Computed values

[rev-vdW-DF2] adsorbed CH3NCH on the Ni-terminated (100) surface of δ-Ni2Si (axis convention b < a < c) (remark: this method missed its lab check): formation energy (against CH4(g), NH3(g) and H2(g)) = 1.86 eV